DFT results

When electrons in Ca3N2 (R-3c) is calculated with HSE06+SOC, the Seebeck coefficient at 900 K (doping 1e+18 per cm³) is -481 μV/K, the Seebeck coefficient at 900 K (doping 1e+19 per cm³) is -286 μV/K and the Seebeck coefficient at 900 K (doping 1e+20 per cm³) is -118 μV/K.
When orthorhombic NaCuTiS3 (Pnma) is calculated with HSE06+SOC, the undoped Seebeck coefficient with scattering by density of states (600 K) is 448 μV/K and the undoped Seebeck coefficient with scattering by density of states (900 K) is 276 μV/K.
When p-type carriers in tetragonal TmBi2O4I (P4/mmm) is calculated with r²SCAN+SOC, the highest power factor over relaxation time (300 K) is 18 ×10¹⁰ W/(m K² s), the highest power factor over relaxation time (600 K) is 34 ×10¹⁰ W/(m K² s) and the highest power factor over relaxation time (900 K) is 50 ×10¹⁰ W/(m K² s).
When β-molybdenum monoboride (Cmcm) (temperature: 600 K) is calculated with r2SCAN, the cubic forces at classical thermal displacements percent of harmonic is 17, the four phonon percent of heat carrying phonons scattering is 8 and the tunnelling percent of conductivity is 1.
We ran PBEsol+SOC on HfTaN (P4/nmm) and found that its plasma energy (a) is 5.3 eV and its plasma energy (c) is 4.2 eV.
When Ba2RuOF6 (Cc) is calculated with r2SCAN, the vibrational free energy (50 K) is 46 meV/atom, the vibrational free energy (100 K) is 43 meV/atom, the vibrational free energy (200 K) is 28 meV/atom, the vibrational free energy (298 K) is 4 meV/atom, the vibrational free energy (600 K) is -111 meV/atom and the vibrational free energy (1000 K) is -321 meV/atom.
We ran r²SCAN+rVV10 on UOBr3 (P42/mnm) (at 300 K) and found that its frequency below which heat is carried in 100 nm grains (50%) is 120 cm-1 and its frequency below which heat is carried in 100 nm grains (90%) is 543 cm-1.
We ran r²SCAN+rVV10 on rhombohedral AlSiSe (R-3m) and found that its vibrational free energy (50 K) is 48 meV/atom, its vibrational free energy (100 K) is 45 meV/atom, its vibrational free energy (200 K) is 31 meV/atom, its vibrational free energy (298 K) is 9 meV/atom, its vibrational free energy (600 K) is -101 meV/atom and its vibrational free energy (1000 K) is -303 meV/atom.
We ran r²SCAN+SOC on electrons in AgCuZnSiTe4 (I-4) (remark: The undoped crystal's own electrons and holes change the coefficient by 10 μV/K or more up to 10¹⁸ per cm³ at 600 K and up to 10¹⁹ at 900 K, and the second set's often at heavier doping and lower temperature too. Those values hang on the gap, and on giving electrons and holes the same relaxation time. r2SCAN usually makes a gap too narrow. HSE06 gives these bands a gap of 0.79 eV) and found that its Seebeck coefficient at 600 K (doping 1e+18 per cm³) is -311 μV/K, its Seebeck coefficient at 600 K (doping 1e+19 per cm³) is -278 μV/K, its Seebeck coefficient at 600 K (doping 1e+20 per cm³) is -123 μV/K and its Seebeck coefficient at 600 K (doping 1e+21 per cm³) is -56 μV/K.
When KNaSmTaO5 (P4/nmm) is calculated with r2SCAN, the rms displacement along one axis at 298 K (K) is 0.159 Å, the rms displacement along one axis at 298 K (Na) is 0.092 Å, the rms displacement along one axis at 298 K (Sm) is 0.074 Å, the rms displacement along one axis at 298 K (Ta) is 0.068 Å and the rms displacement along one axis at 298 K (O) is 0.098 Å.
When orthorhombic FePS (Pmn2_1) (temperature: 600 K) is calculated with r2SCAN (remark: metallic, and in good metals electrons carry most of the heat; the lattice part leaves out scattering by electrons, so may be too high), the lattice thermal conductivity is 20 W/(m K), the isotopically pure lattice thermal conductivity is 20 W/(m K), the lattice thermal conductivity in 100 nm grains is 15 W/(m K), the lattice thermal diffusivity is 6.7 mm²/s, the isochoric heat capacity is 2.93 MJ/(m³ K) and the heat capacity weighted anharmonic linewidth percent of frequency is 0.57.
When tetragonal Ag2BeGeSe4 (I-4) is calculated with r2SCAN, the strongest infrared line is 463 cm-1, the strongest infrared line's intensity is 907 km/mol, the total infrared intensity is 1994 km/mol and the highest polar longitudinal frequency is 480 cm-1.